DFT results

At the DFT (r2SCAN) level, an O atom (bonded to 1 In and 2 Ga; 3.76 Å from the defect) at an O vacancy holding two H (charge +2; as one H on metal and a hydroxyl; the missing O was bonded to 4 Ga; nearest metals Ga at 1.8 Å, Ga at 2.0 Å, Ga at 2.2 Å, Ga at 2.2 Å and Ga at 3.3 Å) in amorphous In-Ga mixed oxide with a molar In-to-Ga ratio of 1:2 (remark: not checked against measurements; a learned potential made the glass; without the cell's charged background, about 0.2 eV higher per unit of positive charge; with the core hole its sign may differ) shows an O 1s BE shift (initial state only) vs. mean O BE of the defect-free film of 0.41 eV and a ΔEB(O 1s, initial state) with respect to the same site in the defect-free cell of 0.57 eV.

According to ωB97M-V//ωB97X-D3(BJ), the gas-phase reaction Hf(CH3)2Cp2 + SiCl(OSiH3)3 → Hf(CH3)Cp2Cl + Si(CH3)(OSiH3)3 (second reactant: a molecular model of a chloride; surface modeled: silica) has a κ_Eckart (highest TS, 100 °C) of 1, a κ_Eckart (highest TS, 200 °C) of 1, a κ_Eckart (highest TS, 300 °C) of 1 and a κ_Eckart (highest TS, 400 °C) of 1.